Calculated properties

With DFT-LDA, we obtain for Cl replacing O (site 2 of 6) in trigonal CuZnO2 (P3m1, no. 156) (substitution level 1/18) (remark: doubtful: it includes the strain energy of another functional's geometry) a substitution energy E_sub of 0.99 eV.